Relaxed structures from a DFT study of these cases:
- an O vacancy with added H and F near the interface of amorphous SiO2 on amorphous InGaZnO4
- an O vacancy near the interface of amorphous SiO2 on amorphous InGaZnO4

They can include metastable forms and reference structures, such as a clean host or a free molecule. Learned potentials proposed many of the starting structures, and made any amorphous part.

A periodic cell (FGa20HIn20O149Si35Zn20), relaxed in r2SCAN:
246
Lattice="11 0 0 0 11 0 0 0 26.3236" pbc="T T T"
O 6.868 4.567 0.03
Si 9.305 10.102 0.093
O 4.734 10.323 0.074
O 7.612 9.989 0.165
O 9.743 0.582 0.399
O 6.704 1.92 0.418
O 1.543 7.513 0.522
Zn 8.839 2.18 0.622
O 4.619 3.791 0.569
Zn 0.456 5.819 0.562
Ga 6.273 0.18 0.725
O 2.154 2.542 0.721
O 2.085 10.458 0.824
In 5.393 5.827 0.947
O 9.558 6.077 0.981
O 6.64 7.495 1.159
O 9.993 9.082 1.181
In 8.636 7.6 1.911
Ga 0.922 8.77 1.902
Zn 2.999 3.915 1.984
O 9.043 3.333 2.145
In 1.92 1.053 2.202
O 1.078 4.793 2.181
O 6.074 10.808 2.492
O 4.302 5.45 2.701
Zn 4.643 9.405 2.706
Ga 10.691 3.683 2.842
O 2.728 8.498 2.83
O 5.98 2.904 3.148
O 10.964 7.537 3.1
O 0.42 2.06 3.245
O 0.735 10.277 3.163
O 3.542 10.968 3.329
O 3.123 2.565 3.438
Zn 7.854 2.611 3.45
O 8.149 8.57 3.669
Ga 5.566 4.566 3.807
Zn 3.666 7.037 3.77
Zn 7.484 10.35 3.818
O 7.031 5.681 3.926
Zn 0.83 5.972 3.883
In 5.077 1.238 4.011
Ga 2.272 9.888 4.143
O 8.561 0.938 4.152
O 5.14 8.263 4.279
O 10.38 4.613 4.479
In 10.649 0.682 4.609
In 9.959 8.249 4.798
Zn 6.853 7.448 4.882
O 2.418 6.188 4.962
Ga 2.582 2.235 5.187
O 6.265 10.928 5.272
O 1.735 0.592 5.383
In 8.426 4.989 5.413
O 7.33 3.214 5.518
O 4.787 4.636 5.476
O 2.59 9.065 5.711
O 10.11 10.024 5.749
O 4.282 1.899 5.896
O 8.62 6.994 5.872
Zn 5.113 9.374 5.954
O 0.203 7.153 6.141
O 10.147 1.966 6.233
O 1.885 3.606 6.243
In 7.985 1.272 6.282
Zn 10.911 3.757 6.286
Ga 3.163 5.007 6.305
Ga 1.927 7.572 6.544
Ga 5.678 3.546 6.729
O 6.252 7.988 6.951
O 9.513 4.837 7.33
In 2.093 10.556 7.268
O 6.216 1.895 7.521
O 3.035 6.421 7.466
Ga 9.996 6.724 7.513
O 4.288 10.163 7.521
Ga 4.612 0.981 7.682
O 6.647 4.919 7.679
Zn 9.992 9.999 7.689
O 7.959 10.727 7.812
O 4.053 3.955 7.927
Ga 7.493 8.891 7.965
O 2.85 1.327 8.208
O 9.233 8.279 8.224
O 1.654 8.7 8.235
Zn 10.514 1.793 8.263
Zn 5.597 6.569 8.282
O 0.378 0.093 8.357
O 8.636 2.261 8.376
Ga 2.494 3.073 8.564
Ga 7.998 4.003 8.645
O 0.661 3.354 8.833
O 0.321 6.269 8.818
Ga 7.113 1.227 9.19
In 2.266 7.026 9.429
O 4.408 7.577 9.496
O 5.238 0.628 9.556
Ga 10.744 4.779 9.679
O 6.912 8.884 9.717
In 4.857 9.56 9.748
O 6.772 3.085 9.893
Zn 5.034 3.983 9.854
O 8.876 4.985 9.992
Zn 1.084 9.733 10.012
O 3.314 3.073 10.317
O 5.997 5.678 10.448
O 3.172 5.691 10.741
O 7.78 0.516 10.774
O 3.031 10.213 10.778
O 10.461 10.433 10.758
In 8.563 9.544 10.87
In 3.516 1.185 11.118
F 9.655 7.65 11.145
O 1.525 8.122 11.175
Ga 7.647 5.571 11.311
Ga 4.651 6.637 11.329
O 9.713 2.48 11.427
O 0.463 4.967 11.377
Zn 2.276 4.177 11.555
Ga 10.687 0.95 11.784
In 7.623 2.351 11.79
O 1.402 1.665 11.94
O 5.493 2.039 12.147
O 4.798 8.383 12.08
H 7.746 6.857 12.204
In 0.336 6.896 12.393
Zn 10.375 3.862 12.593
O 7.485 4.273 12.608
In 2.783 8.999 12.759
O 7.666 9.298 12.771
O 4.583 5.618 13.124
O 3.564 0.852 13.294
O 9.98 10.997 13.319
O 2.446 4.114 13.502
O 2.223 6.833 13.473
Ga 5.809 9.056 13.541
Si 5.109 1.311 13.569
O 10.066 5.567 13.598
Zn 8.53 7.745 13.601
Zn 7.989 0.017 13.694
O 10.383 8.316 13.669
O 6.005 10.949 13.708
O 1.367 10.084 13.812
Si 3.124 5.559 13.932
O 8.189 1.923 13.998
In 1.868 2.002 13.998
In 5.959 4.182 14.021
O 10.81 2.673 14.094
Si 10.82 9.822 14.11
O 4.105 9.122 14.546
O 6.706 7.773 14.567
O 5.255 2.416 14.714
Si 9.424 2.463 14.923
Si 9.721 5.384 15.182
O 9.007 3.956 15.444
O 3.439 5.59 15.52
O 6.353 5.294 15.626
O 8.675 6.59 15.553
O 10.272 9.964 15.65
Si 7.029 6.709 15.758
O 2.116 1.98 15.974
O 0.054 5.52 16.075
Si 4.052 9.638 16.098
O 9.72 1.498 16.186
O 5.339 10.593 16.297
O 2.731 10.459 16.523
O 7.866 10.725 16.501
Si 9.472 10.963 16.634
Si 3.594 5.061 17.043
Si 2.464 0.956 17.138
O 4.414 3.687 17.053
O 4.247 8.418 17.131
O 6.675 7.343 17.194
Si 6.484 0.147 17.266
O 6.309 1.748 17.437
O 2.09 4.873 17.642
Si 0.573 5.43 17.599
O 3.775 1.376 18.02
Si 4.951 2.482 17.965
O 4.431 6.059 18.017
Si 5.243 7.45 17.951
O 1.258 0.906 18.213
O 0.549 6.938 18.21
O 9.93 10.716 18.153
O 10.569 4.5 18.473
O 6.418 10.478 18.742
Si 10.903 0.678 19.027
O 10.052 2.034 19.272
O 5.321 3.062 19.438
O 5.674 8.037 19.408
O 2.556 8.073 19.569
Si 1.105 7.35 19.662
Si 10.32 3.542 19.753
Si 5.809 9.583 19.932
O 4.276 9.944 20.338
O 0.244 0.007 20.446
O 3.098 4.016 20.445
O 0.108 8.374 20.424
O 1.277 6.006 20.534
O 0.634 3.489 20.685
Si 4.676 3.834 20.684
O 9.091 4.085 20.684
Si 3.273 8.785 20.845
O 5.262 5.337 20.876
Si 1.738 4.571 21.088
Si 0.55 9.681 21.294
O 6.665 9.784 21.279
O 3.989 7.621 21.732
O 2.112 9.518 21.695
O 4.923 2.996 22.044
Si 4.984 6.393 22.069
Si 8.792 3.953 22.27
O 6.435 6.973 22.431
O 7.511 3.015 22.526
O 1.885 4.747 22.684
O 10.77 9.781 22.683
Si 6.705 10.364 22.807
O 6.033 0.832 22.92
O 8.854 8.027 22.853
Si 6.078 2.432 23.016
O 10.13 3.423 23.005
O 8.495 5.399 22.999
O 8.288 10.595 23.12
Si 7.811 6.866 23.226
O 4.349 5.556 23.332
Si 9.393 9.461 23.413
Si 2.893 5.071 23.892
O 6.035 9.36 23.858
O 5.764 2.921 24.532
Si 10.544 3.444 24.576
O 2.347 6.359 24.732
O 0.714 2.359 24.823
O 2.945 3.703 24.773
O 7.544 6.905 24.837
O 9.685 9.418 24.994
O 2.97 0.935 25.131
O 2.821 9.104 25.084
O 10.885 4.937 25.167
O 9.109 3.181 25.328
Si 2.225 2.384 25.429
In 8.691 5.272 25.656
Si 2.743 7.592 25.712
In 6.173 8.459 25.653
Si 3.137 10.492 25.907
Si 5.93 3.239 26.109
O 4.295 7.295 26.192

A periodic cell (FGa20HIn20O149Si35Zn20, charge +1, net moment 1 μB), relaxed in r2SCAN:
246
Lattice="11 0 0 0 11 0 0 0 26.3236" pbc="T T T"
O 6.876 4.55 0.012
Si 9.32 10.091 0.122
O 4.73 10.29 0.096
O 7.627 9.985 0.193
O 6.722 1.9 0.425
O 9.779 0.555 0.481
O 1.547 7.475 0.517
Zn 8.842 2.151 0.594
O 4.636 3.755 0.582
Zn 0.454 5.784 0.573
Ga 6.272 0.163 0.73
O 2.13 2.511 0.722
O 2.07 10.42 0.81
In 5.402 5.811 0.932
O 9.553 6.017 1.006
O 6.651 7.477 1.159
O 10.001 9.035 1.181
In 8.64 7.566 1.915
Ga 0.901 8.734 1.887
Zn 2.998 3.887 1.95
In 1.856 1.009 2.18
O 9.066 3.233 2.178
O 1.068 4.747 2.202
O 6.034 10.816 2.499
Zn 4.579 9.404 2.648
O 4.284 5.432 2.679
O 2.676 8.47 2.835
Ga 10.698 3.628 2.869
O 10.945 7.488 3.096
O 0.697 10.263 3.146
O 6.013 2.881 3.184
O 3.478 10.948 3.317
O 0.481 2.054 3.395
Zn 7.86 2.491 3.442
O 3.148 2.558 3.421
Zn 3.65 7.016 3.735
O 8.161 8.573 3.682
Ga 5.542 4.547 3.778
Zn 7.392 10.313 3.842
O 7.004 5.668 3.898
Zn 0.804 5.926 3.884
In 5.005 1.241 3.975
Ga 2.221 9.856 4.145
O 8.537 0.852 4.236
O 5.114 8.266 4.223
O 10.359 4.543 4.515
In 10.609 0.615 4.663
Zn 6.826 7.45 4.822
In 9.964 8.194 4.801
O 2.402 6.164 4.962
Ga 2.492 2.214 5.117
In 8.402 4.971 5.335
O 6.17 10.955 5.286
O 1.709 0.562 5.397
O 4.752 4.623 5.449
O 7.276 3.2 5.641
O 2.627 9.036 5.712
O 10.514 9.863 5.811
O 4.199 1.898 5.885
O 8.593 6.98 5.874
Zn 5.028 9.384 5.905
O 0.21 7.028 6.14
O 10.044 1.839 6.348
O 1.806 3.552 6.262
Zn 10.801 3.631 6.327
Ga 3.113 4.95 6.258
In 7.858 1.219 6.36
Ga 1.93 7.531 6.512
Ga 5.632 3.543 6.711
O 6.175 7.985 6.87
In 1.922 10.486 7.244
O 9.393 4.796 7.315
O 3.181 6.428 7.418
Ga 10.003 6.63 7.506
Ga 4.455 0.977 7.588
O 6.06 1.884 7.624
O 4.251 10.147 7.556
O 8.058 10.504 7.607
O 6.451 4.964 7.747
Zn 9.948 9.845 7.664
O 3.91 3.893 7.863
Zn 5.213 6.621 7.922
Ga 7.487 8.755 7.9
O 2.711 1.23 8.208
O 1.63 8.598 8.211
O 9.198 8.098 8.33
Zn 10.281 1.643 8.367
Ga 2.317 2.998 8.407
O 8.416 2.28 8.486
O 0.264 10.971 8.495
Ga 7.934 4.108 8.572
O 0.496 3.216 8.757
O 0.417 6.123 8.763
Ga 6.753 1.583 9.396
In 2.308 6.952 9.431
O 4.403 7.581 9.525
O 5.021 0.712 9.7
Zn 4.766 4.056 9.725
Ga 10.808 4.67 9.675
O 6.844 8.908 9.686
In 4.724 9.608 9.662
O 8.961 4.931 9.946
O 6.592 3.421 9.997
Zn 0.919 9.618 9.984
O 3.083 3.018 10.211
H 6.706 7.48 10.335
O 3.574 5.515 10.613
O 2.835 10.1 10.729
O 7.592 0.761 10.822
O 6.534 6.588 10.807
In 8.321 9.832 10.844
In 3.168 1.11 10.943
O 10.324 10.324 10.901
O 1.423 7.974 11.146
O 0.582 4.944 11.348
Ga 8.008 5.643 11.338
Ga 4.742 6.729 11.422
O 9.774 2.482 11.46
Zn 2.417 4.215 11.556
F 9.116 7.094 11.758
Ga 10.627 0.883 11.869
In 7.749 2.582 11.893
O 1.314 1.603 12.001
O 4.752 8.497 12.084
O 5.725 2.462 12.422
In 0.387 6.813 12.52
Zn 10.65 3.774 12.63
O 7.626 4.554 12.695
In 2.746 9.023 12.737
O 7.644 9.385 12.786
O 3.638 0.981 13.044
O 4.639 5.671 13.127
O 9.94 0.025 13.444
O 2.5 4.145 13.489
O 2.307 6.86 13.464
Ga 5.784 9.141 13.547
Si 5.122 1.434 13.562
O 6.001 0.058 13.66
O 10.258 5.46 13.657
O 10.468 8.363 13.675
Zn 7.953 0.123 13.846
Zn 8.586 7.978 13.75
O 1.393 10.185 13.808
In 1.954 1.953 14.024
In 5.94 4.105 13.998
Si 3.191 5.578 13.953
O 8.237 2.045 14.061
O 10.895 2.641 14.166
Si 10.864 9.868 14.171
O 6.702 7.75 14.464
O 4.109 9.191 14.539
O 5.06 2.404 14.831
Si 9.505 2.502 15.002
Si 9.798 5.404 15.215
O 8.693 6.609 15.43
O 3.491 5.594 15.534
O 9.123 3.984 15.558
O 6.402 5.249 15.564
Si 7.034 6.682 15.669
O 10.352 9.951 15.721
O 2.138 1.975 15.998
O 0.088 5.654 16.132
Si 4.088 9.655 16.112
O 9.777 1.496 16.231
O 5.406 10.574 16.288
O 2.771 10.472 16.537
O 7.915 10.746 16.455
Si 9.524 10.964 16.68
O 4.431 3.699 17.099
Si 3.627 5.076 17.073
O 6.697 7.34 17.096
O 4.278 8.415 17.115
Si 2.497 0.96 17.172
Si 6.533 0.157 17.264
O 6.343 1.755 17.427
O 2.119 4.922 17.657
Si 0.605 5.491 17.651
Si 5.3 7.459 17.923
O 3.815 1.374 18.04
Si 4.989 2.486 17.984
O 4.488 6.073 18.019
O 1.281 0.891 18.232
O 9.938 10.723 18.207
O 0.581 6.986 18.277
O 10.601 4.529 18.483
O 6.501 10.486 18.733
Si 10.931 0.69 19.068
O 10.086 2.054 19.273
O 5.772 8.045 19.363
O 5.376 3.055 19.454
O 2.611 8.09 19.603
Si 1.16 7.375 19.725
Si 10.35 3.562 19.761
Si 5.89 9.579 19.923
O 4.357 9.94 20.322
O 3.136 4.014 20.419
O 0.278 0.032 20.489
O 0.173 8.397 20.496
O 1.335 6.015 20.569
O 0.669 3.499 20.681
Si 4.711 3.835 20.69
O 9.118 4.101 20.686
O 5.289 5.34 20.888
Si 3.341 8.81 20.867
Si 1.786 4.564 21.09
Si 0.618 9.715 21.346
O 6.738 9.768 21.273
O 2.193 9.573 21.71
O 4.053 7.64 21.75
O 4.934 2.997 22.052
Si 5.027 6.393 22.089
Si 8.817 3.964 22.272
O 6.483 6.968 22.442
O 7.522 3.046 22.527
O 1.942 4.701 22.685
O 10.844 9.801 22.738
Si 6.764 10.367 22.798
O 6.079 0.83 22.88
O 8.904 8.044 22.866
Si 6.101 2.428 23.009
O 10.15 3.412 22.998
O 8.548 5.412 23.012
O 8.346 10.613 23.108
Si 7.862 6.88 23.235
O 4.387 5.553 23.349
Si 9.443 9.479 23.427
Si 2.932 5.046 23.9
O 6.096 9.376 23.862
O 5.776 2.882 24.534
Si 10.562 3.424 24.57
O 2.364 6.33 24.727
O 0.731 2.335 24.807
O 2.969 3.682 24.793
O 7.587 6.912 24.845
O 9.702 9.44 25.013
O 2.984 0.911 25.139
O 2.827 9.076 25.078
O 10.9 4.913 25.172
O 9.125 3.155 25.32
Si 2.235 2.359 25.426
In 8.706 5.255 25.646
In 6.197 8.447 25.649
Si 2.75 7.564 25.708
Si 3.135 10.462 25.904
Si 5.943 3.215 26.106
O 4.306 7.282 26.192

A periodic cell (FGa20HIn20O149Si35Zn20, charge +2), relaxed in r2SCAN:
246
Lattice="11 0 0 0 11 0 0 0 26.3236" pbc="T T T"
Si 9.335 10.102 0.115
O 7.641 9.998 0.191
O 4.707 10.279 0.167
O 6.736 1.909 0.41
O 9.805 0.56 0.49
O 1.567 7.473 0.511
Zn 8.858 2.152 0.555
O 4.656 3.769 0.568
Zn 0.478 5.788 0.553
Ga 6.281 0.173 0.714
O 2.122 2.52 0.703
O 2.027 10.412 0.784
In 5.439 5.816 0.926
O 9.58 6.008 1.014
O 6.706 7.467 1.152
O 10.017 9.04 1.167
Zn 3.015 3.904 1.906
In 8.688 7.57 1.931
Ga 0.9 8.767 1.854
In 1.821 1.024 2.144
O 9.102 3.212 2.155
O 1.081 4.765 2.202
Zn 4.543 9.459 2.548
O 6.045 10.865 2.488
O 4.3 5.456 2.664
O 2.629 8.5 2.816
Ga 10.704 3.657 2.872
O 10.914 7.52 3.098
O 0.677 10.317 3.118
O 6.036 2.924 3.182
O 3.453 10.975 3.259
Zn 7.868 2.484 3.388
O 3.178 2.587 3.367
O 0.533 2.114 3.454
Zn 3.63 7.049 3.681
O 8.17 8.599 3.696
Ga 5.539 4.577 3.782
In 4.979 1.279 3.908
O 7.009 5.697 3.907
Zn 0.797 5.959 3.856
Zn 7.355 10.329 3.861
O 5.095 8.312 4.111
Ga 2.202 9.894 4.124
O 8.537 0.862 4.226
O 10.319 4.59 4.498
In 10.611 0.627 4.654
Zn 6.783 7.483 4.763
In 9.963 8.216 4.824
O 2.393 6.206 4.935
Ga 2.451 2.265 5.035
O 6.09 0 5.249
O 1.747 0.585 5.36
O 4.746 4.683 5.449
In 8.378 5.018 5.362
O 7.251 3.238 5.661
O 2.65 9.045 5.676
O 4.191 1.99 5.822
Zn 4.957 9.389 5.819
O 10.731 9.842 5.787
O 8.584 7.036 5.926
O 1.784 3.594 6.183
Ga 3.087 4.971 6.234
O 0.201 7.029 6.161
In 7.842 1.27 6.334
O 10.059 1.864 6.321
Zn 10.796 3.663 6.293
Ga 1.929 7.546 6.476
Ga 5.588 3.547 6.691
O 6.114 7.956 6.744
O 8.174 10.389 7.168
In 1.871 10.491 7.196
O 9.378 4.813 7.311
Ga 4.409 0.989 7.44
O 3.153 6.436 7.404
Ga 9.995 6.652 7.536
O 4.226 10.168 7.491
O 6.005 1.873 7.627
Zn 9.992 9.826 7.591
O 6.423 4.956 7.745
Ga 7.48 8.748 7.694
O 3.863 3.898 7.855
Zn 5.234 6.632 7.92
O 2.694 1.226 8.131
O 1.625 8.612 8.196
Zn 10.263 1.655 8.333
O 8.37 2.234 8.422
Ga 2.311 2.972 8.43
O 9.172 8.138 8.35
Ga 7.909 4.067 8.54
O 0.23 10.974 8.5
O 0.492 3.22 8.719
O 0.384 6.14 8.801
O 6.794 9.234 9.348
Ga 6.645 1.593 9.422
In 2.314 6.953 9.407
O 4.411 7.576 9.493
In 4.709 9.613 9.555
Zn 4.744 4.049 9.696
Ga 10.793 4.652 9.667
O 4.969 0.705 9.755
O 8.948 4.79 9.942
O 6.56 3.421 9.985
Zn 0.927 9.601 9.961
O 3.07 2.962 10.223
In 8.348 9.827 10.549
O 3.562 5.499 10.568
O 7.63 0.738 10.727
O 2.817 10.053 10.697
O 6.573 6.597 10.948
O 10.328 10.22 10.941
In 3.201 1.054 10.981
O 1.398 7.918 11.136
O 0.593 4.848 11.334
Ga 7.898 5.478 11.291
Ga 4.806 6.673 11.353
O 9.83 2.339 11.51
Zn 2.447 4.2 11.548
H 7.061 8.004 11.641
F 9.213 6.807 11.762
In 7.823 2.43 11.946
Ga 10.632 0.74 11.968
O 1.342 1.443 12.061
O 4.645 8.396 12.12
O 7.41 8.794 12.168
O 5.782 2.289 12.364
In 0.383 6.707 12.493
Zn 10.68 3.681 12.637
O 7.692 4.392 12.71
In 2.675 8.944 12.702
O 3.725 0.829 13.084
O 4.644 5.553 13.097
O 2.304 6.765 13.434
Si 5.233 1.279 13.527
O 2.525 4.048 13.48
Zn 8.561 7.856 13.527
Ga 5.686 9.028 13.538
O 9.729 10.823 13.479
O 6.18 10.881 13.585
O 10.355 5.337 13.694
O 10.408 8.242 13.674
O 1.281 10.094 13.758
Si 3.21 5.499 13.933
In 2.016 1.887 14.032
In 5.984 4.023 13.973
O 8.284 2.063 14.164
O 10.936 2.52 14.169
Si 10.776 9.74 14.189
Zn 7.931 0.19 14.348
O 6.832 7.898 14.504
O 4.082 9.163 14.563
O 5.261 2.243 14.807
Si 9.588 2.486 15.071
Si 9.873 5.379 15.238
O 6.385 5.322 15.443
O 8.733 6.556 15.372
O 3.494 5.551 15.515
Si 7.102 6.702 15.642
O 9.249 3.954 15.66
O 10.366 9.864 15.767
O 2.215 1.942 15.997
O 0.149 5.701 16.148
Si 4.119 9.627 16.135
O 9.861 1.434 16.266
O 5.444 10.564 16.261
O 7.953 10.761 16.425
O 2.807 10.44 16.575
Si 9.592 10.913 16.727
O 4.469 3.661 17.045
Si 3.666 5.049 17.053
O 6.769 7.31 17.091
O 4.358 8.399 17.135
Si 2.532 0.935 17.193
Si 6.545 0.137 17.279
O 6.37 1.728 17.456
O 2.169 4.919 17.67
Si 0.658 5.502 17.665
Si 5.373 7.418 17.926
Si 5.012 2.48 17.988
O 4.558 6.033 17.986
O 3.844 1.361 18.065
O 1.29 0.869 18.219
O 0.623 6.992 18.298
O 9.952 10.691 18.261
O 10.649 4.527 18.476
O 6.562 10.421 18.715
Si 10.959 0.689 19.093
O 10.114 2.055 19.264
O 5.395 3.088 19.437
O 5.839 7.996 19.37
O 2.65 8.07 19.621
Si 1.189 7.379 19.749
Si 10.386 3.565 19.754
Si 5.941 9.534 19.926
O 4.407 9.912 20.294
O 3.163 4.048 20.415
O 0.325 0.057 20.516
O 0.215 8.423 20.505
O 1.333 6.021 20.599
O 0.704 3.492 20.675
Si 4.736 3.856 20.685
O 9.148 4.107 20.668
O 5.33 5.353 20.893
Si 3.381 8.806 20.873
Si 1.807 4.568 21.098
O 6.775 9.749 21.278
Si 0.667 9.732 21.363
O 2.245 9.591 21.711
O 4.09 7.647 21.769
O 4.955 2.999 22.035
Si 5.063 6.398 22.1
Si 8.843 3.974 22.253
O 7.543 3.062 22.509
O 6.512 6.984 22.459
O 1.969 4.692 22.693
O 10.892 9.811 22.755
Si 6.8 10.375 22.796
O 6.113 0.838 22.853
O 8.941 8.056 22.854
Si 6.127 2.436 22.99
O 10.175 3.417 22.978
O 8.584 5.421 22.992
O 8.383 10.623 23.093
Si 7.906 6.887 23.224
O 4.421 5.547 23.352
Si 9.479 9.489 23.42
Si 2.967 5.034 23.9
O 6.126 9.41 23.885
O 5.798 2.884 24.517
Si 10.583 3.427 24.547
O 2.405 6.31 24.744
O 0.748 2.331 24.782
O 3.001 3.664 24.784
O 7.639 6.919 24.838
O 9.715 9.45 25.009
O 3 0.901 25.145
O 2.851 9.066 25.074
O 10.922 4.911 25.163
O 9.142 3.161 25.294
Si 2.248 2.351 25.407
In 8.736 5.258 25.645
In 6.252 8.435 25.643
Si 2.779 7.556 25.711
Si 3.129 10.451 25.907
Si 5.96 3.224 26.086
O 4.338 7.294 26.205
O 6.898 4.554 26.321

A periodic cell (FGa20HIn20O149Si35Zn20, charge +2), relaxed in r2SCAN:
246
Lattice="11 0 0 0 11 0 0 0 26.3236" pbc="T T T"
Si 9.334 10.108 0.117
O 4.745 10.3 0.106
O 7.64 9.991 0.192
O 6.735 1.914 0.424
O 9.786 0.572 0.484
O 1.567 7.492 0.516
Zn 8.852 2.169 0.589
O 4.654 3.77 0.579
Zn 0.468 5.805 0.552
Ga 6.292 0.176 0.728
O 2.164 2.522 0.725
O 2.086 10.427 0.817
In 5.421 5.822 0.91
O 9.564 6.04 0.993
O 6.65 7.5 1.165
O 10.02 9.058 1.182
Zn 3.033 3.893 1.948
In 8.645 7.592 1.889
Ga 0.933 8.762 1.869
In 1.901 1.026 2.183
O 9.086 3.247 2.179
O 1.096 4.76 2.18
O 6.068 10.823 2.501
Zn 4.624 9.414 2.646
O 4.327 5.441 2.677
Ga 10.726 3.641 2.845
O 2.732 8.486 2.821
O 10.995 7.518 3.092
O 6.04 2.878 3.188
O 0.743 10.278 3.154
O 3.518 10.966 3.325
O 0.512 2.069 3.371
Zn 7.891 2.494 3.444
O 3.189 2.579 3.447
Zn 3.696 7.027 3.72
O 8.185 8.56 3.685
Ga 5.575 4.548 3.774
Zn 0.854 5.945 3.839
Zn 7.428 10.308 3.836
O 7.036 5.667 3.918
In 5.046 1.242 3.996
Ga 2.27 9.855 4.133
O 8.578 0.847 4.228
O 5.15 8.276 4.242
O 10.396 4.573 4.486
In 10.664 0.624 4.638
Zn 6.852 7.444 4.843
In 9.994 8.198 4.791
O 2.437 6.185 4.942
Ga 2.558 2.237 5.15
In 8.437 4.963 5.339
O 6.206 10.944 5.282
O 1.759 0.594 5.422
O 4.793 4.621 5.451
O 7.327 3.182 5.613
O 2.637 9.055 5.713
O 10.492 9.887 5.795
O 4.258 1.921 5.933
O 8.631 6.97 5.883
Zn 5.065 9.378 5.926
O 0.229 7.043 6.139
In 7.932 1.216 6.331
O 10.14 1.88 6.295
O 1.887 3.587 6.29
Zn 10.888 3.672 6.255
Ga 3.169 4.996 6.253
Ga 1.949 7.539 6.483
Ga 5.664 3.514 6.702
O 6.201 7.966 6.903
O 9.476 4.777 7.295
In 1.991 10.521 7.255
O 3.16 6.443 7.421
Ga 9.996 6.655 7.489
O 6.141 1.855 7.607
O 4.25 10.156 7.551
O 8.071 10.533 7.615
Ga 4.517 0.979 7.654
O 6.549 4.906 7.711
Zn 9.971 9.879 7.659
O 4.024 3.957 7.923
Ga 7.498 8.779 7.925
Zn 5.332 6.58 8.047
O 1.608 8.642 8.203
O 2.769 1.282 8.293
Zn 10.42 1.697 8.294
O 9.217 8.139 8.317
O 8.533 2.212 8.405
Ga 2.443 3.079 8.467
Ga 8.011 4.022 8.52
O 0.311 10.996 8.485
O 0.611 3.254 8.807
O 0.358 6.188 8.801
Ga 6.899 1.447 9.325
In 2.251 7.023 9.396
O 4.373 7.574 9.496
Ga 10.775 4.687 9.634
O 5.081 0.676 9.665
O 6.837 8.952 9.666
In 4.772 9.575 9.676
Zn 5.007 4.079 9.793
O 8.929 4.932 9.899
O 6.765 3.241 9.97
Zn 0.91 9.662 9.964
O 3.273 3.103 10.273
O 6.034 5.766 10.547
O 2.859 10.101 10.713
O 7.627 0.65 10.814
O 3.137 5.771 10.8
In 3.205 1.127 10.882
In 8.299 9.714 10.886
O 10.292 10.271 10.897
Ga 7.702 5.462 11.177
O 1.316 8.075 11.208
O 0.479 4.851 11.349
Ga 4.658 6.692 11.34
O 9.723 2.424 11.432
Zn 2.357 4.181 11.555
F 8.67 7.03 11.732
Ga 10.608 0.856 11.815
O 1.304 1.575 11.926
In 7.704 2.464 11.887
O 4.763 8.451 12.05
O 5.678 2.422 12.375
In 0.503 6.67 12.432
Zn 10.438 3.783 12.607
O 7.67 4.465 12.689
In 2.743 9.03 12.697
O 7.665 9.352 12.875
O 3.591 0.966 13.01
O 4.585 5.619 13.119
O 9.909 10.976 13.417
Si 5.077 1.409 13.528
O 2.409 4.164 13.502
O 2.27 6.881 13.534
Ga 5.742 9.11 13.536
O 5.958 0.029 13.609
O 10.226 5.534 13.641
Zn 8.425 7.755 13.625
O 1.377 10.162 13.801
In 5.917 4.085 13.942
O 10.473 8.303 13.913
Zn 7.898 0.07 13.95
In 1.93 2.01 13.965
Si 3.164 5.57 13.962
O 8.204 1.987 14.081
O 10.838 2.635 14.113
Si 10.87 9.971 14.23
O 6.557 7.651 14.427
O 4.065 9.19 14.504
O 5.024 2.388 14.789
H 10.672 7.851 14.756
Si 9.474 2.489 14.988
Si 9.743 5.406 15.194
O 8.62 6.612 15.363
O 9.1 3.981 15.523
O 3.469 5.598 15.538
O 6.396 5.166 15.556
Si 6.943 6.631 15.651
O 10.384 10.01 15.775
O 2.08 1.946 15.943
O 0.002 5.746 16.129
Si 4.056 9.642 16.085
O 9.768 1.526 16.244
O 5.392 10.543 16.25
O 7.9 10.767 16.41
O 2.74 10.46 16.507
Si 9.497 0.009 16.718
Si 2.451 0.951 17.132
O 4.373 3.69 17.091
Si 3.577 5.071 17.073
O 6.641 7.297 17.075
O 4.243 8.398 17.08
Si 6.499 0.152 17.236
O 6.292 1.745 17.395
O 2.051 4.921 17.616
Si 0.557 5.529 17.646
Si 5.25 7.448 17.917
O 3.766 1.364 18.003
Si 4.942 2.477 17.969
O 4.428 6.069 18.029
O 1.226 0.876 18.18
O 9.867 10.759 18.247
O 0.577 7.025 18.264
O 10.545 4.574 18.471
O 6.499 10.475 18.698
Si 10.908 0.718 19.078
O 10.079 2.092 19.269
O 5.748 8.051 19.337
O 5.342 3.041 19.436
O 2.614 8.12 19.588
Si 1.163 7.409 19.715
Si 10.329 3.602 19.759
Si 5.888 9.583 19.905
O 4.362 9.96 20.31
O 3.129 4.032 20.411
O 0.287 0.067 20.49
O 0.176 8.434 20.479
O 1.339 6.046 20.551
O 0.66 3.542 20.658
Si 4.704 3.841 20.678
O 9.107 4.133 20.698
O 5.292 5.344 20.868
Si 3.347 8.829 20.859
Si 1.784 4.594 21.081
O 6.745 9.77 21.25
Si 0.625 9.742 21.343
O 4.064 7.653 21.73
O 2.199 9.591 21.704
O 4.939 3.007 22.041
Si 5.034 6.401 22.069
Si 8.819 3.976 22.286
O 6.494 6.967 22.424
O 7.526 3.054 22.532
O 1.937 4.725 22.677
O 10.847 9.817 22.732
Si 6.766 10.372 22.778
O 6.082 0.836 22.858
O 8.913 8.048 22.868
Si 6.102 2.433 22.999
O 10.16 3.42 22.997
O 8.55 5.416 23.047
O 8.347 10.616 23.096
Si 7.862 6.893 23.236
O 4.389 5.565 23.331
Si 9.448 9.488 23.422
O 6.095 9.382 23.844
Si 2.937 5.06 23.888
O 5.776 2.878 24.529
Si 10.576 3.435 24.568
O 2.375 6.342 24.725
O 0.744 2.348 24.818
O 2.979 3.696 24.784
O 7.58 6.934 24.846
O 9.712 9.457 25.008
O 2.998 0.922 25.144
O 2.844 9.09 25.077
O 10.913 4.927 25.165
O 9.139 3.171 25.319
Si 2.253 2.373 25.425
In 8.719 5.272 25.625
In 6.201 8.468 25.639
Si 2.766 7.576 25.701
Si 3.151 10.473 25.905
Si 5.956 3.223 26.095
O 4.321 7.293 26.183
O 6.89 4.56 26.318
